Simulation summary

With DFT-PBEsol, we obtain for CsRbK2BeAs2 in R3m a K_0 of 16 GPa. With OFR2, we obtain for the Mn-Fe-Ni compound MnFe2Ni in No. 139 (remark: doubtful: it includes the strain energy of another functional's geometry) a formation enthalpy of -0.01 eV atom⁻¹. Calculations on CaGeO3 perovskite in Pnma (-2.25% biaxial strain in the (100) plane) with r2SCAN+D3(BJ) (remark: without LO-TO splitting) yield a highest phonon wavenumber at q = 0 (without LO–TO splitting) of 841 cm-1. With DFT-PBEsol, we obtain for ordered GaP0.8As0.2 in No. 119 a K_0 of 82 GPa. With DFT (r2SCAN), we obtain for hafnium diselenide (HfSe2) in No. 29 (remark: without LO-TO splitting) a highest phonon wavenumber at q = 0 (without LO–TO splitting) of 234 cm-1. With hybrid DFT (HSE06), we obtain for Bi2PS in R-3m (remark: without LO-TO splitting) a highest phonon wavenumber at q = 0 (without LO–TO splitting) of 217 cm-1. Calculations on Cu3Sn2S2 in R-3m (on the lattice of Pd3Sn2S2) with DFT (r2SCAN) yield a theoretical energy gap of 0.00 eV. Calculations on Ge3Si6C in Cm (+3% uniaxial strain along [001]) with HISS yield a theoretical energy gap of 0.83 eV.